1. Zn3Se2Te (space group P63mc): LDA (remark: doubtful: it includes the strain energy of another functional's geometry) ΔE_f -0.43 eV per atom
2. indium aluminum antimonide In4AlSb5 (space group I-4m2): HSE06 ΔE_f -0.23 eV per atom
3. Ag3AsSe4 (space group Pmn21): r2SCAN ΔE_f -0.11 eV per atom
4. MnAlTe4 (space group P2/m), sheet, 1 layer: rev-vdW-DF2 ΔE_f -0.13 eV per atom
5. cubic lanthanum(III) oxide (space group Ia-3): r2SCAN ΔE_f -3.68 eV per atom [expt.: La2O3 (A-type, P-3m1): formation enthalpy -1793.7 kJ/mol (298 K)]
6. RhAg6Au2 intermetallic (space group Immm): r2SCAN ΔE_f 0.03 eV per atom
7. Al2Te3 (space group R-3): r2SCAN ΔE_f -0.41 eV per atom [expt.: Al2Te3 (phase not stated): formation enthalpy -78 kcal/mol (298 K, combustion microbomb calorimetry)]
8. scandium rhodium arsenide Sc6RhAs2 (space group P-62m): rev-vdW-DF2 (remark: doubtful: it includes the strain energy of another functional's geometry) ΔE_f -0.89 eV per atom